Computed values

## low-density amorphous structure of InGaZnO4 at 5.53 grams per cubic centimetre, In atom (bonded to 6 O at 2.09 to 2.29 Å), pristine structure from quench run 3
DFT-r2SCAN results
remark: such values missed their lab check, which had only other elements; a learned potential made the glass
quadrupole coupling C_Q of ¹¹⁵In: -231 MHz
field-gradient asymmetry η: 0.88